DFT results

r2SCAN run on Sc6Ta2C7 (Fm-3m, #225), (1 0 0) slab finished: surface energy per unit area = 1.5 J m-2
PBEsol run on Pd2HfGa (P63/mmc, #194), (10-12) slab finished: surface energy per unit area = 1.8 J m-2
r2SCAN run on Re2GaAlSi2 (P4mm, #99), (1 1 0) slab finished: surface energy per unit area = 2.3 J m-2
r2SCAN run on Hf9Ta7N24 (R-3), (0001) surface finished: surface energy per unit area = 1.4 J m-2